Calculated properties

Within rev-vdW-DF2, Co(CO)(NO)/Co(0001) (remark: a ligand is bound by another atom than usual) is found to have a shortest Co(adsorbate)–Co(surface) bond length of 2.41 Å, a shortest interfacial C–Co bond, adsorbate C to surface Co of 1.89 Å, a shortest interfacial N–Co bond, adsorbate N to surface Co of 1.83 Å, a r_max(Co–O), adsorbate-internal bonds of 1.95 Å, an intramolecular C–O bond length of the adsorbed species of 1.26 Å and an intramolecular N–O bond length of the adsorbed species of 1.32 Å.